Calculated properties

Compound & Symmetry & System & Functional & Remark & Result \\
\hline
HfZrO$_4$ & Pc, No. 7 & nitrogen interstitial defect (N$_{i}$), net spin 0 μB at charge +5 and 1 μB at charge +4, in a metastable form at charge +4 & DD-r2SCAN & one charge is never the lowest (negative U); an unsure charge correction; the carrier changes its orbital on the way; one vibration describes it poorly; a lower structure may be missing; from an extrapolated curve; such barriers missed their lab check, and real ones can be far lower & electron capture barrier E$_b$ (classical, CCD, initial charge state q = +5) 0.00 eV \\
monoclinic HfO$_2$ & - & indium-niobium pair (In$_{Hf}$–Nb$_{Hf}$), net spin 1 μB at charge -1 and 2 μB at charge -2, in a metastable form at charge -1 & HISS & the pair isn't bound at some charges; such barriers missed their lab check, and real ones can be far lower & electron capture barrier E$_b$ (classical, CCD, initial charge state q = -1) 0.02 eV; Marcus barrier height for electron trapping at the defect with charge -1 0.02 eV \\